Compound; Space group; System; expt.; Functional; Remark; Ionization energy [eV]
alpha-Ga2O3; -; (0001)-oriented surface, 9.0 Å thick layer; -; HSE06@PBE; -; 8.24
Bi3SbTe6; Pm; sheet, 2 layers; -; r2SCAN+rVV10; doubtful; 5.15
FLaTe; P4/nmm; (100)-oriented surface, 4.3 Å thick layer; -; PBE+D3(BJ); -; 5.45
Bi2Pb2Te5; Cm; (010)-oriented surface, 6.3 Å thick layer; -; HSE06@PBE; -; 4.88
MgSe2Zn; P3m1; (11-20)-oriented surface, 4.1 Å thick layer; -; DFT (PBE); -; 6.22
GaBP2; P3m1; (11-20) surface, 7.0 Å film; -; PBE+D3(BJ); -; 5.15
MgI2; -; sheet; -; PBE+D4; -; 6.47
O2Si; Cc; (010)-oriented surface, 4.4 Å thick layer; O2Si (amorphous): ionisation energy = 9.4 eV; HSE06@PBE; -; 9.66